formula & case & method & remark & result \\
\hline
Al-for-Ni substitution at the bilayer-graphene/Pnma NiSi(010) coincidence interface & solute density one per 1.13 nm², 4:21 coincidence cell, 12.6° rotation, graphene strained by 2.4% and 1% & RPBE+D4 & not checked against measurements; an idealized interface, with no sites tried inside the graphene & segregation energy from a substitutional site in bulk NiSi (negative if bound) (most stable site) -2.04 eV \\
P substituting for Ni at the (111) twin boundary in MnP-type NiSi & substituting on the most compressed Ni site, one solute atom per 1.14 nm² & DFT-r2SCAN & not checked against measurements & segregation energy from a substitutional site in bulk NiSi (negative if bound) -0.25 eV \\